Simulation summary

crystal; space group; system; theory; remark; result
a-GaZnO (Ga:Zn = 1:1); -; "O atom (bonded to 1 Ga and 3 Zn; to 1 Ga and 2 Zn without the defect; 3.03 Å from the defect) at an O vacancy with one H 3.9 Å away (charge -1; as H on metal; the missing O was bonded to 3 Ga; the metals nearest to the vacant site are Ga at 1.3 Å, Ga at 1.5 Å, Zn at 1.8 Å, Zn at 3.2 Å and Zn at 3.3 Å)"; LAK on r2SCAN geometries; "such values missed their lab check; a learned potential made the glass; metals trap two of the electrons"; ¹⁷O quadrupole coupling C_Q (eQV_zz/h) 3.84 MHz
aqueous-phase oxidation of SiHF-Si at its Si-Si bond (edge site, H-passivated Si10 cluster, (100) model) by peracetic acid with HF; -; 3 further explicit waters, etchant at 1 mol/L, its parts already together, multistep oxidation; r2SCAN-D4/SMD//B3LYP-D4; this method missed its lab check; "G(reactant complex) − G(separated reactants) at 25 °C 20.9 kJ mol⁻¹; free energy of the adduct intermediate relative to the isolated reactants at 25 °C 40.9 kJ mol⁻¹; ΔG‡ of TS2 for Si–O formation with Si–Si cleavage, O–O cleavage and H transfer at 25 °C, measured from the separated reactants 34.8 kJ mol⁻¹; relative Gibbs energy of the post-reaction complex (25 °C, separated reactants as zero) -470.8 kJ mol⁻¹"
InN:O (P63mc, [O] = 2.0×10²¹ cm⁻³, 6.25% of N sites); -; periodic array of neutral dopants, at the undoped r2SCAN lattice, no spin-orbit coupling; DFT-r2SCAN; not checked against measurements; free electrons per dopant 1
zinc-blende GaP; F-43m, cubic; point defect Zr_Ga, net spin 0 μB at charge +1 and 1 μB at charge 0; r2SCAN + one-dimensional multiphonon theory with HSE06 coupling; "from an extrapolated curve; other routes probably dominate; such values missed their lab check badly, and real capture can be far faster"; direct multiphonon electron capture cross-section at 300 K, charge state +1 1.9e-24 cm²
cubic Y2O3; Ia-3, cubic; (Al_Y–Al_Y) defect complex, charge -1, spin 1/2, on the Y site with 6 O at a mean 2.28 Å and the Y site with 6 O at a mean 2.28 Å, about C1 symmetry, nucleus: Y with 6 O at 2.23 to 2.39 Å, 3.76 Å from the atom with the most spin; DFT-HSE06; "hardly checked against measurements for such a metal; the orbital term is left out, and may be large; the isotropic part lacks core polarization"; "yttrium-89 principal hyperfine coupling closest to zero -36.8 MHz; ⁸⁹Y hyperfine A-tensor eigenvalue of second-largest magnitude -38.2 MHz; largest-magnitude principal value of the ⁸⁹Y hyperfine tensor -49.9 MHz"
monoclinic HfO2; P21/c, monoclinic; (F_O–Lu_Hf) defect complex, charge +1, spin 1/2, on the O site with 3 Hf at a mean 2.08 Å, about C1 symmetry; PBEsol on HSE06 geometries; -; "integrated spin density summed over all F sites 0.00 electrons; integrated spin density summed over all Hf sites -0.04 electrons; integrated spin density summed over all Lu sites 0.01 electrons; integrated spin density summed over all O sites 1.03 electrons"
α-cristobalite SiO2(101) with 4.9 single silanols per nm²; -; "band of the twist of CH2 bonded to two C (the higher in wavenumber of 2 such; one mode per cell) at the reacting site after the step O-H* + Ir(MeCp)(chd) → O-Ir(chd)* + MeCpH (chd = 1,3-cyclohexadiene), 1.6 nm² cell"; DFT-PBEsol; "not checked against measurements; the product may have lower forms; rough, from few k-points"; in-plane infrared intensity I_x + I_y per cell 4.3 km/mol
second intermediate species in Si–N bond rupture through attack of OH⁻ on Si(OH)3-NH2 (a molecular model of silicon nitride) in aqueous medium; -; "2 further explicit waters, etchant at 1 mol/L, associative path; at this point: adduct"; ωB97M-V/SMD//B3LYP-D4; -; "Wiberg index of the scissile Si–N bond to the leaving group 0.38; IAO charge on the central Si atom 1.85 e; intrinsic atomic orbital (IAO) charge of the departing nitrogen -0.77 e"
Ir(111), with a quarter layer of O in fcc hollows (2×2), after adsorbing 11.8 F per nm²; -; 1.02 nm² cell; r2SCAN+rVV10; "a rebuilt layer, which a real surface needn't reach; r2SCAN+rVV10's magnetism here may be an artefact; this method missed its lab check on level shifts"; "work function Φ 8.63 eV; Δφ vs. the unmodified surface 2.87 eV"
interstitial H near the interface of amorphous Al2O3 on ZnO(11-20); -; 0.8 Å into the ZnO from interface 1, bonded to 1 O at charge +1, bonded to 2 Zn at charge -1; HISS; "one site in one model; not converged with the cell's size; its depth differs with its charge; the same calculation in HSE06 missed its lab check"; effective correlation energy U (negative for negative-U behavior), charge state 0 -4.00 eV
ZrSiO4; I41/amd; interstitial H, net spin 1 μB at charge 0 and 0 μB at charge -1, in a metastable form at charge 0; DFT-r2SCAN; "one charge is never the lowest (negative U); such energies were too low in their lab check"; "photon energy of vertical emission on electron capture at charge 0, if radiative 0.43 eV; vertical photoionization energy for electron emission from charge state -1 4.40 eV; vertical emission energy for radiative hole capture at charge state -1 0.83 eV; vertical hole photoionization energy of the defect in charge state 0 4.81 eV"
otherwise H-terminated Si(110); -; band of the Si-H stretch of SiH bonded to three Si (4 modes per cell) at the reacting site after the step SnCl4(g) → SnCl3* + Cl* (at two bonded surface atoms (bare Si and bare Si)), 1.3 nm² cell; r2SCAN+rVV10; the product may have lower forms; "harmonic vibrational frequency (intensity-weighted average) 2182 cm^-1; Morse-estimated fundamental ν_01 2104 cm^-1; ω_harm (D in place of H) 1569 cm^-1"
hexagonal La2O3; P-3m1, trigonal; vanadium-on-La substitution, charge 0, spin 1, about C3v symmetry, nucleus: La with 7 O at 2.36 to 2.75 Å, 3.93 Å from the atom with the most spin, mean of 6 alike; DD-PBE0 on HSE06 geometries; -; spin density integrated over the atom's Voronoi cell 0.001 electrons
Ti(N(CH3)2)4 adsorbed on Si-terminated C54-TiSi2(111) precovered with 7.7 CH3 per nm²; -; 1.82 nm² cell; rev-vdW-DF2; the surface itself rearranges; "d_max(Ti-N) within the adsorbate 1.94 Å; d_max(C-N) within the adsorbate 1.45 Å"
tetragonal ZrAl3(001) surface; I4/mmm, tetragonal; D023 structure, 17.2 Å slab, relaxed in the 1×1 cell, cut between atomic planes 2.14 Å apart, with 1 Al per cell outermost on one side and 2 Al per cell on the other, on the side cut with 1 Al per cell outermost, for the outermost Al atom; DFT-r2SCAN; r2SCAN probably overstates the clean faces' magnetism; "outward relaxation relative to the bulk-terminated position -0.10 Å; in-plane shift Δr_∥ from the bulk lattice site 0.00 Å; net Bader charge -0.46 e; shortest aluminum-zirconium distance 2.829 Å; atomic magnetic moment 0.00 μB"
antipolar Pbca-ZrO2 with 6.25% of the host cations replaced by lutetium and 1.56% of the oxygen sites left vacant to compensate; -; clamped to the polar phase's (001) plane at 0% biaxial strain, in its own lowest orientation, one quasi-random Zr30Lu2O63 cell; DFT-PBEsol; not checked against measurements; computed VBM–CBM gap (counting any defect levels) 3.4 eV
α-Al2O3; R-3c; Zr on Al's site next to interstitial H, charge -1, spin 1/2, about C1 symmetry, nucleus: O with 3 Al at 1.82 to 1.92 Å and 1 Zr at 2.07 Å, 2.07 Å from the atom with the most spin; DFT-HSE06; -; "¹⁷O HFC principal value A_ii (lowest in magnitude) 4.98 MHz; ¹⁷O A-tensor eigenvalue of intermediate magnitude 5.88 MHz; ¹⁷O A-tensor eigenvalue of largest magnitude -8.66 MHz; core-polarization contribution to the ¹⁷O isotropic hyperfine coupling constant 2.29 MHz"
h-BN; P63/mmc; C on B's site next to N on B's site, at the measured lattice, charge -1, atom: N with 1 C at 1.28 Å and 1 B at 1.44 Å, 1.3 Å from the defect; DFT-r2SCAN; -; "ground-state Bader charge of N -1.63 e; defect-induced change in the Bader charge on nitrogen 0.59 e"
aqueous etching reaction in which HF acts with H3PO4 to split the Si–N bond of Si(NH2)3-N(SiH3)2 (a model cluster for Si3N4); -; 3 further explicit waters, etchant at 1 mol/L, its parts already together, associative path; ωB97M-V/SMD//B3LYP-D4; "this method missed its lab check; probably overstates the barrier, as another protonated group would leave first; rough, as its top isn't a saddle; ωB97M-V's Si-N barriers are far below those from measured etch rates"; maximum Gibbs energy rise from the reactants or any minimum to a later transition state at 25 °C 119.7 kJ mol⁻¹
clean Rh(111); -; ordered monolayer of the amine C4H11N (R-NH2 → RNH2*, R = butyl), 4.02 molecules per nm², 1 per cell; optB88-vdW on rev-vdW-DF2 geometries; "this kind of calculation missed its lab check; such changes were mostly too negative; noisy by about 0.05 eV"; overlayer-induced change in work function ΔW -2.86 eV
SiH2Cl on silicon-terminated CoSi2(111) with a pre-existing N,N′-diisopropylacetamidinate (iPr-amd) coverage of 1.3 per nm²; -; 1.49 nm² cell, iPr-amd: N,N'-diisopropylacetamidinate; r2SCAN+rVV10//rev-vdW-DF2; the same calculation in rev-vdW-DF2 missed its lab check on clean surfaces; E_form (ref. SiH4(g), HCl(g), H2(g)) -2.03 eV
gaseous BMe2(SiMe3); -; name: dimethyl(trimethylsilyl)borane; binary-encounter-Bethe (BEB) theory on G0W0 levels//ωB97X-D3(BJ); this method missed its lab check; maximum total electron-impact ionization cross section 22.3 Å²
hexagonal TaSi2; P6222, hexagonal; point defect S_i, most stable site, S takes a site of Si and pushes that atom out, S next to 3 Si and 4 Ta, host Si displaced off the lattice sites, S taken from S2 gas; DFT-r2SCAN; not checked against measurements; "E_sol (no ZPE) 4.62 eV; zero-point-corrected energy of solution ΔE_sol 4.66 eV"
periclase (MgO); -; (Al_Mg–Vac_Mg) defect complex, in its lowest form at each charge; HSEsol; "the supercell may bias an open shell's anisotropy; not checked against measurements"; "min. slope of formation energy vs. (001) biaxial tensile strain across orientational variants of the defect, charge 0 36 meV/%; maximum dE_f/dε over defect orientations for biaxial tensile strain in the (001) plane, charge state 0 47 meV/%; strain sensitivity of the defect formation energy under [110] uniaxial tensile stress, signed minimum over orientations (q = 0) 3 meV/%; highest slope of formation energy vs. tensile strain among defect orientations, uniaxial stress along [110], charge 0 30 meV/%"